DFT results

* TiIrAu (C2/m), (100) surface, 17.4 Å film: GAM work function φ 4.6 eV
* rhombohedral Ni<sub>3</sub>S<sub>2</sub>(0001) surface, t<sub>film</sub> = 9.3 Å: LDA work function φ 5.6 eV
* Ta<sub>2</sub>Pd<sub>3</sub>(110) surface (I4/mmm, no. 139), t<sub>film</sub> = 7.9 Å: TM work function φ 4.4 eV
* Pd<sub>6</sub>Ag<sub>5</sub>Bi(010) surface (Cmmm, no. 65), t<sub>film</sub> = 6.2 Å: optB88-vdW work function φ 5.1 eV
* BaAg<sub>2</sub>Sn<sub>2</sub>(100) surface (I4/mmm, no. 139), t<sub>film</sub> = 7.2 Å: PBEsol work function φ 3.8 eV
* TaIr(101) surface (I4<sub>1</sub>/amd, no. 141), t<sub>film</sub> = 10.6 Å: HSE06 work function φ 4.9 eV
* Y<sub>4</sub>Al<sub>2</sub>O(100) surface (I4/mmm, no. 139), t<sub>film</sub> = 9.1 Å: PBEsol work function φ 3.0 eV
* In2TeSe (R-3m), (11-20) surface, 6.4 Å film: WC work function φ 4.5 eV